{"formula": "MgBiO3", "sg": "R-3", "case": "neutral lithium in an interstitial position, 70-atom host supercell, chemical potentials taken from the elemental phases", "xc": "vdW-DF-cx", "remark": "doubtful: it includes the strain energy of another functional's geometry", "ΔEf [eV]": -2.06}
{"formula": "MgY6Ru5", "sg": "Immm", "xc": "r2SCAN", "average DOS within approximately ±0.4 eV of the Fermi level [states/eV per atom]": 0.587}